Within r²SCAN, the (001) surface of LuMn2Si2 [I4/mmm] (remark: on the Lu side of (001), nearest to Lu) is found to have an energy of NH3's fragments side by side in r2SCAN of -1.66 eV.